formula  symmetry  functional  remark  formation energy [eV per atom]
indium gallium antimonide InGa<sub>5</sub>Sb<sub>6</sub>  P3m1, #156  DFT-LDA  doubtful: it includes the strain energy of another functional's geometry  -0.08
CdMn2SnO6  R3  HSE06 hybrid DFT  -  -1.61